SiO2 on Si(001) under 1.5% biaxial tension, O atom (bonded to 1 Si at 1.53 Å; 0.0 Å from the defect's centre; 5.5 Å into the amorphous SiO2 from the interface) at an O dangling bond (backed by one Si) (charge -1; 5.5 Å into the amorphous SiO2 from the interface) in a stack / PBEsol ΔSCF on HSE06 geometries (remark: atoms' shifts narrowly missed their lab check; one small model of the interface) / O 1s core-level shift (CLS) referenced to the same atom in the defect-free cell -4.85 eV / ΔEB^initial(O 1s) vs. the same atom without the defect -3.97 eV / O 1s chemical shift due to final-state effects, relative to the same atom in the defect-free system -0.88 eV
amorphous Ga-Zn-O with Ga:Zn = 1:5, Zn atom (bonded to 4 O; 3.69 Å from the defect) at an O vacancy holding one H (charge +1; as H on metal; the missing O was bonded to 4 Zn; nearest metals Zn at 1.7 Å, Zn at 2.1 Å, Zn at 2.7 Å, Zn at 2.7 Å and Ga at 3.2 Å) / HSE06 on r2SCAN geometries (remark: such values missed their lab check; a learned potential made the glass) / ⁶⁷Zn quadrupolar coupling constant C_Q -20.5 MHz
cluster of 5 Sb atoms on Ru(0001), most stable cluster geometry obtained, surface reaction not included / r2SCAN+rVV10 (remark: this method missed its lab check) / energy gain per atom on clustering of isolated adatoms (positive if clustering is favourable) 0.00 eV / average binding energy per atom of the supported cluster, free-atom reference (positive = bound) 4.71 eV / fragmentation energy into adsorbed clusters of 3 and 2 atoms -0.16 eV
gas-phase dissociation TiF4(OMe2) → TiF3(OMe2) + F / B2GP-PLYP-D3(BJ)//ωB97X-D3(BJ) (remark: not checked against measurements) / 0 K bond dissociation energy 5.41 eV